VOF in #92, (001) surface, 6.1 Å film | r²SCAN+D3(BJ)-ATM | EA 3.75 eV
aluminum antimonide (AlSb) in #136, (100) surface, 7.5 Å film | HSE06 | EA 4.48 eV [experimental value: AlSb (zincblende, F-43m): electron affinity 3.65 eV]